Simulation summary

crystal & case & theory & remark & log₁₀(r(oxidised W)/r(SiO2)), T = 250 °C \\
\hline
amorphous WO3 (a proxy for native W oxide) versus amorphous SiO2 at OH surface densities of 4.1 and 4.1 nm⁻² respectively & initial uptake of MoCl5 after the inhibitor bis(dimethylamino)dimethylsilane (100 Pa; a full layer wherever it stays), precursor partial pressure 10 Pa & transition-state theory on optB88-vdW//r2SCAN+rVV10 (no better than guessing on published processes) & r2SCAN+rVV10 missed its lab check on sticking probabilities; first steps on ideal surfaces, not a film's selectivity; one patch of a glass that a learned potential made; the slab has a lower form; this approach missed its lab check on selectivity; uptake on oxidised W may be too high & 6.3 \\